Simulation summary

Formula  System  Functional  Remark  Quadrupole coupling eQVzz/h of ⁶⁹Ga [MHz]  Net spin on the atom (in its Voronoi cell) [electrons]
hexagonal GaN  Fe(Ga)–B(Ga) complex, charge +1, spin 3, about C1 symmetry, nucleus: Ga with 4 N at 1.93 to 1.95 Å, 3.16 Å from the atom with the most spin  r²SCAN on HSE06 geometries  a state with opposed spins is lower; not HSE06's ground state  10.7  0.005